Computed values

GGA-PBEsol run on tetragonal FeAl₂B₂ [P4/mbm, no. 127], cadmium incorporated on the aluminum sublattice (Cd_Al), on 1 of 16 sublattice sites finished: substitution energy = 2.8 eV
GGA-PBEsol run on Mn₃Cu₄Ge₂, (101̄0) slab, thickness ≈ 12 Å, indices referred to the ordered cell, Au substituted for the outermost Cu finished: density of states within about 0.2 eV of the Fermi level = 0.498 states/eV per atom, spin polarisation near the Fermi level = -14.76 %, largest spin moment on one atom = 3.288 μB